Calculated properties

r2SCAN gives Hf2SnSb3 (space group P-4m2) (+2.25% biaxial strain in the (100) plane) a minimum optical phonon frequency ω_min at the Γ point (imaginary modes negative) of 48.44 cm^-1.
HSE06 predicts that AlZn₃ intermetallic (space group R-3m, no. 166) (-1.5% biaxial strain parallel to (0001)) (remark: doubtful: it relaxed to a cell whose proportions differ from the given one's by over 8%) has a V/N of 15.8 A^3/atom.
r2SCAN predicts that indium gallium aluminum phosphide (InGa₂Al₃P₆) (space group Pmm2, no. 25) has an electron effective mass m* of 0.35 m0.
r2SCAN gives Ru₂RhAl₃ intermetallic (space group P4/mmm, no. 123) a V/N of 13.2 A^3/atom.